crystal  space group  case  theory  remark  result  measured
SrHN  I4mm, No. 107  -  WC  -  theoretical VBM–CBM gap 1.69 eV  -
CsK2I2Br  Cmmm, No. 65  -  DFT (r2SCAN)  doubtful  hole eff. mass (directional harmonic avg.) 1.183 m₀  -
Rb2PdCl3I  Amm2, No. 38  point defect V(Rb)[0], 28-site supercell  DFT (LDA)  -  theoretical largest gap near EF 0.893 eV; theoretical energy separation between the highest filled and lowest empty states 0.123 eV  -
TiTaMoRu  F-43m, No. 216  point defect Sc(Ta), 1-in-8 replacement  hybrid DFT (HSE06)  -  DOS within ~0.4 eV of EF 0.652 states/eV per atom  -
MnNi5P  P4/mmm, No. 123  point defect Cu(Ni) (11-fold site), 1-in-20 replacement  DFT (PBEsol)  -  DOS within ~0.4 eV of EF 0.563 states/eV per atom; spin polarization near the Fermi level 35.05 %; total spin moment ms of the cell 17.6 μ_B; largest local spin magnetic moment μ_spin 3.384 μ_B  -
LiLuNiGe  F-43m, No. 216  -  DFT (LDA)  -  electron effective mass 0.55 m₀  -
Mn3ZnF8  C222, No. 21  -  CAM-B3LYP  not the ground state  theoretical largest gap near EF 6.958 eV; theoretical energy separation between the highest filled and lowest empty states 6.958 eV; largest local spin magnetic moment μ_spin 4.488 μ_B  -
Ti2NiAs  P21/m, No. 11  (100) facet, 9.3 Å slab  hybrid DFT (HSE06)  -  WF 4.13 eV  -
Cu3Sc2InO6  C2/m, No. 12  -  hybrid DFT (HSE06)  -  mean atomic volume 13.1 Å³ per atom  -
Ba2LaRuO6  P-1  Y substituting for Ba, 1 in 6  r2SCAN+rVV10  not the ground state; doubtful: it includes the strain energy of another functional's geometry  substitutional energy -0.65 eV  -
V5Cr  P63/mmc, No. 194  (10-10) facet, 8.5 Å slab  DFT (PBEsol)  -  DOS within ~0.2 eV of EF 1.148 states/eV per atom  -
SrCa2Au3  P4/mmm, No. 123  -  r2SCAN+SOC  doubtful: it includes the strain energy of another functional's geometry  E_f -0.80 eV/atom  -
Ra2Si  Fm-3m, No. 225  point defect N(Si), 1-in-8 replacement  DFT (PBEsol)  -  DOS within ~0.4 eV of EF 0.581 states/eV per atom  -
LaRu2SiAs  I4mm, No. 107  (100) facet, 10.5 Å slab  PBEsol+DMFT  -  maximum dynamically screened moment of a d shell in the paramagnetic state 0.105 μ_B; largest unscreened (instantaneous) d-shell local moment 1.457 μ_B; m*/m_band 1.100  -
Heusler DyAg2In  -  -  DFT (PBEsol)  -  net magnetic moment μ 1.19 μ_B/atom  -
Rh5Cu  C2/m  -  MACE-MPA-0 (machine-learned potential)  -  G_Hill 111.6 GPa; Young's modulus E in the Hill approximation 291.2 GPa; Poisson's ratio νH in the Hill approximation 0.304; polycrystalline P-wave velocity 5.853 km/s; transverse acoustic velocity vT in polycrystalline form 3.104 km/s; θD from the mean sound velocity 430.5 K  -
InSn  P-6m2, No. 187  -  hybrid DFT (HSE06)  -  theoretical VBM–CBM gap 0.00 eV  InSn (phase not stated): band gap = 0 eV (a metal, no gap)
MgAg2SiTe3S  Cm, No. 8  -  r2SCAN+D4  -  electron effective mass 0.17 m₀  -
Ti4CN2  P1, No. 1  -  DFT (r2SCAN)  -  DOS within ~0.4 eV of EF 0.353 states/eV per atom  -
V3Cu  Cmmm, No. 65  (010) facet, 9.7 Å slab  optB88-vdW  doubtful: it includes the strain energy of another functional's geometry  surface energy γ 2.37 J/m²  -
Co6NiPd  Pmm2, No. 25  -  DFT (r2SCAN)  -  DOS within ~0.4 eV of EF 0.773 states/eV per atom; spin polarization near the Fermi level -68.49 %; largest local spin magnetic moment μ_spin 1.890 μ_B  -
HP-clinoenstatite magnesium metasilicate  -  point defect Ge(Si), 1-in-12 replacement  DFT (PBEsol)  doubtful: the cell isn't fully relaxed  substitutional energy 3.42 eV  -
Y2VO5  C2/c, No. 15  point defect N(O) (site 2 of 5), 1-in-20 replacement  r2SCAN+D3(BJ)  -  substitutional energy 2.62 eV  -
Cd3Zn2S5  -  (100) film, about 8 Å thick ({110} on the underlying cubic axes), with Te for the outermost S  SCAN+rVV10  -  valence band maximum below the vacuum level 5.02 eV  -
ZnBi2MnO6  R3, No. 146  point defect H(i)[0], 30-site supercell  DFT (PBEsol)  -  total spin moment ms of the cell 9.993 μ_B; largest local spin magnetic moment μ_spin 3.144 μ_B  -
Mo3Zn  Pm-3n, No. 223  point defect W(Mo), 1-in-24 replacement  DFT (r2SCAN)  -  unit-cell edge length a 4.931 Å; ⟨d⟩ from the doped site to its 14 NNs 2.863 Å; change in average atomic volume 0.076 %  -
ordered Sr0.5Ca1.5Ge  Pmc21, No. 26  (110) facet, 8.5 Å slab  hybrid DFT (HSE06)  -  electron affinity (EA) 2.21 eV  -
BeCu2I4  I-42m, No. 121  (101) facet, 10.5 Å slab  SevenNet-0 (machine-learned potential)  -  surface energy γ 0.06 J/m²  -
BiSb3S2Se4  Pm, No. 6  -  rVV10  -  theoretical VBM–CBM gap 0.00 eV  -
Ru2Si  Pnma, No. 62  (010) facet, 4.0 Å slab  BEEF-vdW  doubtful: it includes the strain energy of another functional's geometry  surface energy γ 2.23 J/m²  -
h-TiAl2  -  point defect Mn(Al) (site 1 of 3), 1-in-24 replacement  DFT (PBEsol)  -  DOS within ~0.4 eV of EF 0.555 states/eV per atom; spin polarization near the Fermi level -2.97 %; largest local spin magnetic moment μ_spin 2.161 μ_B  -
Sr2InSn  Fm-3m, No. 225  (110) facet, 8.5 Å slab  DFT (PBEsol)  -  DOS within ~0.2 eV of EF 0.607 states/eV per atom  -